Calculated properties

PBE run on Ir2PdSi in I4/mcm, No. 140 finished: theoretical density = 15.18 g/cm^3, decomposition energy ΔE_d (compound minus competing phases) = 48 meV/atom, cohesive energy = 6.15 eV/atom, density of states at the Fermi level = 0.57 per eV per atom
r2SCAN+rVV10 run on Sr2GeAs2 in P21/c finished: theoretical density = 4.82 g/cm^3, decomposition energy ΔE_d (compound minus competing phases) = 23 meV/atom, cohesive energy = 3.87 eV/atom